DFT results

At the DFT-r2SCAN level, SnYZr$_2$ [Cmcm] shows a formation enthalpy of -0.54 eV atom⁻¹.
According to r²SCAN+rVV10, Ag$_2$Al$_2$S$_3$Te [C2] has a computed E$_g$ of 2.05 eV.